DFT results

clean Si(001)-2×1, band of the Ge-H stretch of GeH2 bonded to C and Si (the lower in wavenumber of 2 such; one mode per cell) at the reacting site after the step GeH3CH3(g) → GeH2CH3* + H* (at the two atoms of one dimer (bare Si and bare Si)), 2.4 nm² cell / r2SCAN+rVV10 (remark: the product may have lower forms) / harmonic normal-mode frequency: 2089 1/cm / band position with Morse anharmonic correction: 2009 1/cm / harmonic frequency with H replaced by D: 1485 1/cm
amorphous SiO2 with a surface OH density of 4.1 nm⁻², band of the Si-O stretch of OH bonded to Si (the lower in wavenumber of 2 such; one mode per cell) at the reacting site before the step O-H* + O-Hf(C5H5)(NMe2)2* → (O)2Hf(C5H5)(NMe2)* + HNMe2 (earlier: HfCp(NMe2)3 binds at O-H and loses NMe2 as HNMe2), 1.5 nm² surface cell / PBEsol (remark: such values missed their lab check in r2SCAN+rVV10; one small patch, and a learned potential made the glass) / harmonic normal-mode frequency: 907 1/cm
adsorbate-free (0001) surface of the α polymorph of Al2O3, band of the rock of CH3 bonded to Si (mixed with the Si-C stretch of CH3 bonded to Si; antisymmetric Si-C stretch of CH3 bonded to Si; the 4th highest in wavenumber of 4 such; 2 modes per cell) at the reacting site after the step SiMe3Cl → SiMe3* + Cl*, 1.4 nm² surface cell / PBEsol (remark: such values missed their lab check in r2SCAN+rVV10; other bonds also changed, which the equation doesn't show; the product may have lower forms) / intensity-weighted mean harmonic frequency: 651 1/cm
2H-tungsten(IV) sulfide (P6_3/mmc, hexagonal), Nb(W)–H(i) center, 2H polytype, at the measured lattice, charge 0, C2v symmetry, local vibrational mode: the highest of 5 / HSE06 / mode frequency (harmonic): 1636 1/cm
β-Si3N4(0001) functionalized with NH2 at 6.0/nm² and NH at 6.0/nm², band of the Si-N stretch of NH2 bonded to Si (2 modes per cell) at the reacting site before the step N-H* + SiMe2(NMe2)2 → N-SiMe(NMe2)2* + CH4, 1.5 nm² surface cell / r2SCAN+rVV10 (remark: such values missed their lab check in r2SCAN+rVV10) / intensity-weighted mean harmonic frequency: 837 1/cm / harmonic frequency with H replaced by D: 795 1/cm
bare Ru(0001), band of the rock of CH3 bonded to C (mixed with the O-C stretch of CH bonded to two C and O; the 2nd highest in wavenumber of 4 such; one mode per cell) at the reacting site after the step AlMe2(OiPr) → AlMe(OiPr)* + Me*, 1.0 nm² cell / rev-vdW-DF2 (remark: such values missed their lab check in r2SCAN+rVV10; the product may have lower forms) / harmonic normal-mode frequency: 1084 1/cm
amorphous HfO2 with 6.7 OH per nm², gain peak (mostly the symmetric C-H stretch of CH3 bonded to Si) in the infrared difference spectrum (after less before, reacting groups only, field normal to the surface, 20 cm-1 line width) of the step O-H* + SiMe3(NMe2) → O-SiMe3* + HNMe2, 1.2 nm² cell / r2SCAN+rVV10 (remark: such values missed their lab check in r2SCAN+rVV10; one small patch, and a learned potential made the glass; the product may have lower forms) / harmonic normal-mode frequency: 3007 1/cm
(10-10) surface of AlN with one NH2 group bonded to each outermost aluminum and one hydrogen atom to each outermost nitrogen, band of the torsion of NH2 bonded to Al (mixed with the wag of NH2 bonded to Al; rock of NH2 bonded to Al; one mode per cell) at the reacting site before the step N-H* + MoO2Cl2 → N-MoO2Cl* + HCl, 0.9 nm² surface cell / PBEsol (remark: less sure, as it couples to atoms that were held) / harmonic normal-mode frequency: 622 1/cm
pristine Ir(111) slab, gain peak (mostly the umbrella of CH3 bonded to Ga) in the infrared difference spectrum (after less before, reacting groups only, field normal to the surface, 20 cm-1 line width) of the step GaMe3 → GaMe2* + Me*, 1.0 nm² surface cell / r2SCAN+rVV10 (remark: such values missed their lab check in r2SCAN+rVV10; the product may have lower forms) / harmonic normal-mode frequency: 1164 1/cm
bare Mo(110), band of the C-H stretch of CH3 bonded to three Mo (the 3rd highest in wavenumber of 3 such; one mode per cell) at the reacting site after the step InMe3 → InMe2* + Me*, 1.1 nm² cell / PBEsol (remark: such values missed their lab check in r2SCAN+rVV10; the product may have lower forms) / harmonic normal-mode frequency: 2480 1/cm
hydroxylated m-ZrO2(001) surface at a bridging OH coverage of 7.5 nm⁻², band of the bend of OH bonded to two Zr (mixed with the antisymmetric Zr-O stretch of OH bonded to two Zr; the 4th highest in wavenumber of 4 such; one mode per cell) at the reacting site after the step O-H* + HfCl4 → O-HfCl3* + HCl, 1.1 nm² surface cell / r2SCAN+rVV10 (remark: such values missed their lab check in r2SCAN+rVV10; the product may have lower forms; less sure, as it couples to atoms that were held) / harmonic normal-mode frequency: 421 1/cm
2H-moly disulfide (P6_3/mmc, hexagonal), Nb(Mo)–O(S) center, 2H polytype, at the measured lattice, charge -1, Cs symmetry, local vibrational mode: the 2nd highest of 4 / r²SCAN (remark: may lie within the host's longitudinal optical band) / mode frequency (harmonic): 491 1/cm
hydroxylated (0001) face of La2O3 in the hexagonal phase with an areal density of 10.0 OH per nm², band of the La-O stretch of OH bonded to two La and Mo (mixed with the antisymmetric La-O stretch of O bonded to three La and Mo; one mode per cell) at the reacting site after the step O-H* + MoO2Cl2 → O-MoO2Cl* + HCl, 1.2 nm² surface cell / rev-vdW-DF2 (remark: such values missed their lab check in r2SCAN+rVV10; one of several forms of this termination; the product may have lower forms) / harmonic normal-mode frequency: 385 1/cm
zinc-blende InP (F-43m), C on P's site next to P on In's site, charge +1, C3v symmetry, local vibrational mode: the 6th highest of 8 found about its light atoms, mostly of atoms other than the defect's P and C, 2-fold degenerate, in a phonon gap / r²SCAN (remark: its lab check passed, but had no case like this; further local modes may be missing) / mode frequency (harmonic): 263 1/cm
wurtzite GaN (P63mc), In on Ga's site next to Mg on Ga's site, charge -1, Cs symmetry, local vibrational mode: the 2nd highest of 3, in a phonon gap / RPBE at r2SCAN's lattice (remark: its lab check passed, but had no case like this) / mode frequency (harmonic): 363 1/cm
bare W(110), band of the antisymmetric W-O stretch of O bonded to Mo and two W (one mode per cell) at the reacting site before the step MoO2Cl* → MoO2* + Cl* (earlier: MoO2Cl2 dissociates at its bond to Cl), 1.1 nm² cell / rev-vdW-DF2 (remark: such values missed their lab check in r2SCAN+rVV10; other bonds also changed, which the equation doesn't show) / harmonic normal-mode frequency: 311 1/cm
hafnium zirconate (HfZrO4) (Pc, monoclinic), N(O) defect, polar orthorhombic phase, Hf and Zr in alternate (001) planes, charge +2, at a 3-fold site of O, C1 symmetry, local vibrational mode: the only one, mainly a stretch of O-N / PBEsol at r2SCAN's lattice (remark: its lab check passed, but had no case like this) / mode frequency (harmonic): 985 1/cm
Si0.5Ge0.5(001)-2×1 (clean), band of the rock of BH2 bonded to Si (one mode per cell) at the reacting site after the step BH3(g) → BH2* + H* (at the two atoms of one dimer (bare Si and bare Si)), 2.5 nm² surface cell / r2SCAN+rVV10 (remark: the product may have lower forms) / harmonic normal-mode frequency: 593 1/cm / harmonic frequency with H replaced by D: 479 1/cm
amorphous InGaZnO4 with a surface OH density of 6.9 nm⁻², band of the bend of OH bonded to Al (one mode per cell) at the reacting site after the step O-AlMe(OiPr)* + H2O → O-Al(OH)(OiPr)* + CH4 (earlier: AlMe2(OiPr) monomer binds at O-H and loses Me as CH4), 1.2 nm² surface cell / rev-vdW-DF2 (remark: such values missed their lab check in r2SCAN+rVV10; one small patch, and a learned potential made the glass; the product may have lower forms) / harmonic normal-mode frequency: 633 1/cm
TiN(100), clean surface, band of the Mo-O stretch of O bonded to Mo and Ti (mixed with the Ti-O stretch of O bonded to Mo and Ti; the lower in wavenumber of 2 such; one mode per cell) at the reacting site after the step MoO2Cl2 → MoO2Cl* + Cl*, 1.2 nm² surface cell / PBEsol (remark: such values missed their lab check in r2SCAN+rVV10; the product may have lower forms) / harmonic normal-mode frequency: 722 1/cm
p(2×2) asymmetric-dimer phase of bare Ge(100), band of the Ge-Cl stretch of Cl bonded to Ge (one mode per cell) at the reacting site after the step MoO2Cl2 → MoO2Cl* + Cl*, 1.3 nm² surface cell / PBEsol (remark: the product may have lower forms) / harmonic normal-mode frequency: 367 1/cm
4H-carborundum (P6_3mc, hexagonal), C(Si)–Ga(Si) center, 4H polytype, charge 0, Cs symmetry, local vibrational mode: the 2nd highest of 3, in a phonon gap / PBEsol at r2SCAN's lattice (remark: its lab check passed, but had no case like this) / mode frequency (harmonic): 692 1/cm
Si0.25Ge0.75(001)-2×1 (clean), band of the Si-H stretch of SiH bonded to two Ge and Si (one mode per cell) at the reacting site after the step BH3(g) → BH2* + H* (at the two atoms of one dimer (bare Si and bare Si)), 2.5 nm² surface cell / rev-vdW-DF2 (remark: the product may have lower forms) / harmonic normal-mode frequency: 2037 1/cm
alpha-quartz germanium(IV) oxide, Al(Ge)–Si(Ge) center, charge -1, C1 symmetry, local vibrational mode: the 3rd highest of 11 / r²SCAN (remark: its lab check passed, but had no case like this; may lie within the host's longitudinal optical band) / mode frequency (harmonic): 998 1/cm
c-diindium trioxide, Si(In)–O(i) center, charge +1, C1 symmetry, local vibrational mode: the highest of 5 found about its light atoms, mainly a stretch of O-O / r²SCAN (remark: its lab check passed, but had no case like this) / mode frequency (harmonic): 930 1/cm / harmonic frequency with the defect's ²⁸Si replaced by ³⁰Si: 928 1/cm / harmonic frequency ω with the defect oxygen atom labeled as ¹⁸O instead of ¹⁶O: 899 1/cm / harmonic LVM frequency (¹⁸O instead of ¹⁶O on one atom 1.47 Å away from the defect oxygen): 913 1/cm